hexagonal Si₂V (P6₂22), N bound to the V vacancy, N at a site neighboring 4 Si; PBEsol on rescaled r2SCAN geometries (remark: not checked against measurements); ZPE-uncorrected E_bind(N_i–vacancy) with attraction taken as positive: 0.79 eV; N–vacancy binding energy (relative to interstitial N, positive for attraction, with r2SCAN ZPE correction): 0.82 eV
hexagonal Si₃Ti₅ (P6₃/mcm), N bound to the Ti vacancy, energetically preferred Ti site, 5 Ti in the coordination shell of N; r2SCAN+rVV10 on rescaled r2SCAN geometries (remark: not checked against measurements; includes the vacancy's move to another kind of site; a site further from the vacancy may bind it more); ZPE-uncorrected E_bind(N_i–vacancy) with attraction taken as positive: -1.16 eV; N–vacancy binding energy (relative to interstitial N, positive for attraction, with r2SCAN ZPE correction): -1.16 eV